{"compound": "KNaGa₂Cl₈", "space_group": "R3̄, No. 148", "method": "r2SCAN+rVV10 shifted to the HSE06 gap", "onset of direct absorption at 1 per μm [eV]": 6.07, "calculated onset above band gap [eV]": 0.02, "onset of direct absorption at 10 per μm [eV]": 6.51, "direct absorption at 589 nm [per μm]": 0.00, "efficiency of an ideal solar cell 0.5 μm thick by direct absorption [%]": 0.0}
{"compound": "CsPb3Br7", "space_group": "C2/m", "method": "r2SCAN shifted to the HSE06 gap + SOC", "onset of direct absorption at 1 per μm [eV]": 2.85, "calculated onset above band gap [eV]": 0.05, "onset of direct absorption at 10 per μm [eV]": 3.04, "direct absorption at 589 nm [per μm]": 0.00, "efficiency of an ideal solar cell 0.5 μm thick by direct absorption [%]": 6.2}
{"compound": "Ag₂CuMgF₆", "space_group": "P2₁/c, No. 14", "method": "r2SCAN shifted to the HSE06 gap", "onset of direct absorption at 1 per μm [eV]": 4.39, "calculated onset above band gap [eV]": 0.48, "onset of direct absorption at 10 per μm [eV]": 7.15, "direct absorption at 589 nm [per μm]": 0.00, "efficiency of an ideal solar cell 0.5 μm thick by direct absorption [%]": 0.0}
{"compound": "La2ScVO6", "space_group": "P21/c", "method": "r2SCAN+U shifted to the HSE06 gap", "onset of direct absorption at 1 per μm [eV]": 3.13, "calculated onset above band gap [eV]": 0.25, "onset of direct absorption at 10 per μm [eV]": 4.59, "direct absorption at 589 nm [per μm]": 0.00, "efficiency of an ideal solar cell 0.5 μm thick by direct absorption [%]": 1.9}
{"compound": "Ce₂TeF₄", "space_group": "R3̄m, No. 166", "method": "r2SCAN+U shifted to the HSE06 gap", "onset of direct absorption at 1 per μm [eV]": 2.86, "calculated onset above band gap [eV]": 0.01, "onset of direct absorption at 10 per μm [eV]": 3.79, "direct absorption at 589 nm [per μm]": 0.00, "efficiency of an ideal solar cell 0.5 μm thick by direct absorption [%]": 6.1}
{"compound": "KZnGaF6", "space_group": "Imma", "method": "r2SCAN shifted to the HSE06 gap", "onset of direct absorption at 1 per μm [eV]": 7.73, "calculated onset above band gap [eV]": 1.40, "onset of direct absorption at 10 per μm [eV]": 8.56, "direct absorption at 589 nm [per μm]": 0.00, "efficiency of an ideal solar cell 0.5 μm thick by direct absorption [%]": 0.0}
{"compound": "Cu₂C₅NH₄SBr", "space_group": "Pc, No. 7", "method": "r2SCAN shifted to the HSE06 gap", "onset of direct absorption at 1 per μm [eV]": 3.06, "calculated onset above band gap [eV]": 0.44, "onset of direct absorption at 10 per μm [eV]": 3.16, "direct absorption at 589 nm [per μm]": 0.00, "efficiency of an ideal solar cell 0.5 μm thick by direct absorption [%]": 3.2}
{"compound": "K3Tb2DyO6", "space_group": "C2/m", "method": "r2SCAN shifted to the HSE06 gap", "remark": "4f levels left out", "onset of direct absorption at 1 per μm [eV]": 5.68, "calculated onset above band gap [eV]": 0.20, "onset of direct absorption at 10 per μm [eV]": 5.82, "direct absorption at 589 nm [per μm]": 0.00, "efficiency of an ideal solar cell 0.5 μm thick by direct absorption [%]": 0.0}
{"compound": "Sr₂Zn₃(PO₄)₂(TeO₃)₂", "space_group": "P2₁/c, No. 14", "method": "r2SCAN shifted to the HSE06 gap", "onset of direct absorption at 1 per μm [eV]": 5.63, "calculated onset above band gap [eV]": 0.27, "onset of direct absorption at 10 per μm [eV]": 5.76, "direct absorption at 589 nm [per μm]": 0.00, "efficiency of an ideal solar cell 0.5 μm thick by direct absorption [%]": 0.0}
{"compound": "CaFeSbO5", "space_group": "C2/c", "method": "r2SCAN+U shifted to the HSE06 gap", "onset of direct absorption at 1 per μm [eV]": 4.28, "calculated onset above band gap [eV]": 0.26, "onset of direct absorption at 10 per μm [eV]": 4.72, "direct absorption at 589 nm [per μm]": 0.00, "efficiency of an ideal solar cell 0.5 μm thick by direct absorption [%]": 0.0}
{"compound": "PbLa2S4", "space_group": "I-42d", "method": "r2SCAN shifted to the HSE06 gap", "onset of direct absorption at 1 per μm [eV]": 3.11, "calculated onset above band gap [eV]": 0.32, "onset of direct absorption at 10 per μm [eV]": 3.45, "direct absorption at 589 nm [per μm]": 0.00, "efficiency of an ideal solar cell 0.5 μm thick by direct absorption [%]": 3.0}
{"compound": "Ba₂BiNbO₆", "space_group": "R3̄, No. 148", "method": "r2SCAN shifted to the HSE06 gap + SOC", "onset of direct absorption at 1 per μm [eV]": 2.83, "calculated onset above band gap [eV]": 0.03, "onset of direct absorption at 10 per μm [eV]": 3.40, "direct absorption at 589 nm [per μm]": 0.00, "efficiency of an ideal solar cell 0.5 μm thick by direct absorption [%]": 6.3}